Calculated properties

PBEsol gives WMoN [I41md, No. 109] a density of states within about 0.2 eV of the Fermi level of 0.627 states/eV per atom.